Computed values

* the aqueous cleavage of the In-O bond of [In(OH)3-OSi(OH)3]⁻ (a cluster model of a silicate of In) by HF with H3O⁺, 3 further explicit waters, etchant at 1 mol/L, its parts already together, a path on which the metal first binds the new group: PBE0-D3(BJ)/SMD//B3LYP-D4 (remark: this method missed its lab check; includes the metal's uptake of water; the metal may hold too few waters; forms with a further bridge, which can be much lower, were left out) G(product complex) − G(separated reactants) at 25 °C -81.0 kJ mol⁻¹
* the aqueous cleavage of the Ge-O bond of Ge(OH)2F-OSiH3 (a cluster model of SiGe's oxide) by water, 3 further explicit waters, in pure water, associative path: ωB97M-V/C-PCM//B3LYP-D4 (remark: this method missed its lab check) G(product complex) − G(separated reactants) at 25 °C 19.4 kJ mol⁻¹
* the aqueous cleavage of the Si-N bond of Si(NHSiH3)2F-NHSiH3 (a cluster model of silicon nitride) by HF2⁻ with NH4⁺, 3 further explicit waters, etchant at 1 mol/L, its parts already together, associative path: PBE0-D3(BJ)/SMD//B3LYP-D4 (remark: this method missed its lab check) G(product complex) − G(separated reactants) at 25 °C -29.8 kJ mol⁻¹
* the aqueous cleavage of the Si-C bond of SiF3-CH3 (a cluster model of a low-k organosilicate) by HF2⁻, 4 further explicit waters, etchant at 1 mol/L, associative path: ωB97M-V/C-PCM//B3LYP-D4 (remark: this method missed its lab check) G(product complex) − G(separated reactants) at 25 °C -129.2 kJ mol⁻¹
* aqueous cleavage of the Si-O bond of Si(OH)2-O in the ring Si(OH)2O(SiH2O) (a cluster model of strained SiO2) by acid hydrolysis with H3O⁺, 1 M etchant, 3 more waters treated explicitly, associative channel: LC-ωPBE-D3(BJ)/SMD//B3LYP-D4 (remark: this method missed its lab check; probably too high, as the hydronium must stay beside the bond) G(product complex) − G(separated reactants) at 25 °C -58.5 kJ mol⁻¹
* oxidative attack of aqueous HO<sub>2</sub>⁻ on the Ge–Si bond of the Ge(GeH<sub>3</sub>)(SiH<sub>3</sub>)(OH)–SiH<sub>3</sub> cluster model of SiGe, explicit solvation by 3 extra waters, 1 molar etchant, oxidation in more than one elementary step: LC-ωPBE-D3(BJ)/SMD//B3LYP-D4 (remark: this method missed its lab check) G(product complex) − G(separated reactants) at 25 °C -437.1 kJ mol⁻¹
* wet-etch step in which aqueous H<sub>2</sub>O<sub>2</sub> breaks the Si-O bond of the SiO<sub>2</sub> cluster model Si(OH)F<sub>2</sub>-OSiH<sub>3</sub> while keeping its own O-O bond, 1 M etchant, 3 more waters treated explicitly, associative channel: r²SCAN-D4/SMD//B3LYP-D4 (remark: this method missed its lab check) G(product complex) − G(separated reactants) at 25 °C 41.6 kJ mol⁻¹
* hydrolysis of the Si–C bond in SiF<sub>3</sub>-CH<sub>2</sub>SiH<sub>3</sub> (a cluster model of SiC or SiCO) by water in aqueous solution, model with 3 extra explicit waters, reacting associatively in pure water: r²SCAN-D4/SMD//B3LYP-D4 (remark: this method missed its lab check) G(product complex) − G(separated reactants) at 25 °C -60.5 kJ mol⁻¹
* the aqueous cleavage of the B-O bond of B(OH)2-OSi(OH)3 (a cluster model of borosilicate glass) by HF with H3PO4, 3 further explicit waters, etchant at 1 mol/L, its parts already together, associative path: LC-ωPBE-D3(BJ)/SMD//B3LYP-D4 (remark: this method missed its lab check) G(product complex) − G(separated reactants) at 25 °C 16.0 kJ mol⁻¹
* Si–Si bond scission by HF<sub>2</sub>⁻ in water for the silicon model cluster Si(OH)<sub>3</sub>–SiH<sub>2</sub>OH, 1 M etchant, 3 more waters treated explicitly, associative channel: PBE0-D3(BJ)/SMD//B3LYP-D4 (remark: this method missed its lab check) G(product complex) − G(separated reactants) at 25 °C -115.5 kJ mol⁻¹
* the aqueous cleavage of the Si-N bond of Si(NH2)(OH)2-N(SiH3)2 (a cluster model of silicon nitride) by HF, 3 further explicit waters, etchant at 1 mol/L, associative path: r²SCAN-D4/SMD//B3LYP-D4 (remark: this method missed its lab check) G(product complex) − G(separated reactants) at 25 °C -74.3 kJ mol⁻¹
* aqueous cleavage of the Si-O bond of Si(OH)2-O in the ring Si(OH)2O(Si(OH)2O)3 (a cluster model of SiO2) by HF, 1 M etchant, 3 more waters treated explicitly, associative channel: ωB97M-V/C-PCM//B3LYP-D4 (remark: this method missed its lab check) G(product complex) − G(separated reactants) at 25 °C -5.0 kJ mol⁻¹
* Si–N hydrolysis at Si(OH)<sub>2</sub>-NH in cyclic Si(OH)<sub>2</sub>NH(SiH<sub>2</sub>NH)<sub>3</sub> (silicon nitride cluster model, aq, H<sub>3</sub>PO<sub>4</sub>-assisted), 1 M etchant, 3 more waters treated explicitly, associative channel: r²SCAN-D4/SMD//B3LYP-D4 (remark: this method missed its lab check) G(product complex) − G(separated reactants) at 25 °C -27.3 kJ mol⁻¹
* W-O bond breaking by F⁻(aq) in WO<sub>3</sub> modeled as a WO<sub>2</sub>(OH)-OWO<sub>2</sub>OH cluster, 3 additional explicit waters, etchant concentration 1 mol/L, via initial coordination of the entering group to the metal: LC-ωPBE-D3(BJ)/SMD//B3LYP-D4 (remark: this method missed its lab check; includes the metal's uptake of water; the metal may hold too few waters; forms with a further bridge, which can be much lower, were left out) G(product complex) − G(separated reactants) at 25 °C -36.2 kJ mol⁻¹
* the aqueous cleavage of the Si-Si bond of Si(GeH3)2(OH)-SiH3 (a cluster model of SiGe) by OH⁻, 3 further explicit waters, etchant at 1 mol/L, associative path: r²SCAN-D4/SMD//B3LYP-D4 (remark: this method missed its lab check) G(product complex) − G(separated reactants) at 25 °C -94.8 kJ mol⁻¹
* Ge-Ge bond cleavage in GeH(GeH<sub>3</sub>)(OH)-GeH<sub>3</sub> (a cluster model of germanium) by OH⁻ in aqueous solution, 1 M etchant, 3 more waters treated explicitly, associative channel: ωB97M-V/C-PCM//B3LYP-D4 (remark: this method missed its lab check) G(product complex) − G(separated reactants) at 25 °C 18.2 kJ mol⁻¹
* HF-mediated Si–N bond cleavage in the Si(NH<sub>2</sub>)<sub>3</sub>-NHSiH<sub>3</sub> cluster model of SiN_x in water, 1 M etchant, 3 more waters treated explicitly, associative channel: DLPNO-CCSD(T)/CBS//B3LYP-D4 plus ωB97M-V/SMD solvation (remark: this method missed its lab check) G(product complex) − G(separated reactants) at 25 °C -77.8 kJ mol⁻¹
* H<sub>2</sub>SO<sub>4</sub>-aided reaction of Si(OH)<sub>3</sub>-N(SiH<sub>3</sub>)<sub>2</sub> (SiN cluster model) with liquid water to break the Si-N bond, 3 additional explicit water molecules, 1 M preassociated etchant, associative pathway: LC-ωPBE-D3(BJ)/SMD//B3LYP-D4 (remark: this method missed its lab check) G(product complex) − G(separated reactants) at 25 °C -1.4 kJ mol⁻¹
* acid hydrolysis of the Si–O bond in the SiO<sub>2</sub> cluster model Si(OH)<sub>2</sub>F-OSiH<sub>3</sub> by aqueous H<sub>3</sub>O⁺, 1 M etchant, 6 more waters treated explicitly, associative channel: r²SCAN-D4/SMD//B3LYP-D4 (remark: this method missed its lab check; probably too high, as the hydronium must stay beside the bond) G(product complex) − G(separated reactants) at 25 °C 28.1 kJ mol⁻¹
* the aqueous cleavage of the Sn-O bond of Sn(OH)3-OZn(OH)(H2O)2 (a cluster model of an oxide of In, Ga, Zn or Sn, such as IGZO or ITO) by HF, 3 further explicit waters, etchant at 1 mol/L, a path on which the metal first binds the new group: ωB97M-V/SMD//B3LYP-D4 (remark: this method missed its lab check; includes the metal's uptake of water; the metal may hold too few waters; forms with a further bridge, which can be much lower, were left out) G(product complex) − G(separated reactants) at 25 °C -90.1 kJ mol⁻¹
* the aqueous cleavage of the Si-Si bond of Si(OH)2F-SiH3 (a cluster model of silicon) by OH⁻, 3 further explicit waters, etchant at 1 mol/L, associative path: DLPNO-CCSD(T)/CBS//B3LYP-D4 plus ωB97M-V/SMD solvation (remark: this method missed its lab check) G(product complex) − G(separated reactants) at 25 °C -133.6 kJ mol⁻¹
* Si–Si bond rupture in aqueous medium with HF as the etching species (silicon represented by the cluster SiH<sub>2</sub>(OH)–SiF<sub>3</sub>), 1 M etchant, 3 more waters treated explicitly, associative channel: PBE0-D3(BJ)/SMD//B3LYP-D4 (remark: this method missed its lab check) G(product complex) − G(separated reactants) at 25 °C -85.9 kJ mol⁻¹
* H<sub>3</sub>PO<sub>4</sub>-mediated Si–N bond cleavage in the Si(NH<sub>2</sub>)(OH)<sub>2</sub>-N(SiH<sub>3</sub>)<sub>2</sub> cluster model of SiN_x in water, 1 M etchant, 3 more waters treated explicitly, associative channel: ωB97M-V/SMD//B3LYP-D4 (remark: this method missed its lab check) G(product complex) − G(separated reactants) at 25 °C -16.9 kJ mol⁻¹
* HF-mediated Si–N bond cleavage in the Si(NH<sub>2</sub>)(OH)<sub>2</sub>-NHSiH<sub>3</sub> cluster model of SiN_x in water, 1 M etchant, 3 more waters treated explicitly, associative channel: DLPNO-CCSD(T)/CBS//B3LYP-D4 plus ωB97M-V/SMD solvation (remark: this method missed its lab check) G(product complex) − G(separated reactants) at 25 °C -76.0 kJ mol⁻¹